First-principles data

tetragonal Ba₄Mg₃Zn in P4/mmm, #123
functional: DFT (r2SCAN)
states at the Fermi level per eV per atom of its element (Ba 5d): 1.01
states at the Fermi level per eV per atom of its element (Zn 3d): 0.005